{"compound": "O-covered Ir(111) (0.25 ML, fcc sites, 2×2)", "system": "Al atom (in CH3AlCl; bonded to Cl and C, and to O and 2 Ir of the surface) of reacted AlMe2Cl (split into CH3AlCl (on Ir and O) and CH3 (on O)), coverage 0.98 per nm²", "method": "RPBE ΔSCF on r²SCAN+rVV10 geometries", "remark": "not checked against measurements; other products may be lower", "core-level Al 2p3/2 binding-energy shift (relative to Al bonded to 2 C and Cl in gaseous AlMe2Cl, after adding the adsorbate-free surface's work function) [eV]": -1.41}
{"compound": "zinc-blende AlAs", "system": "Ge_Al defect, charge +1", "method": "GGA-PBEsol", "distance from Ge to As (the 4 nearest As) [Å]": 2.47, "stretching force constant between Ge and As (the 4 nearest As) [eV/Å²]": 6.0}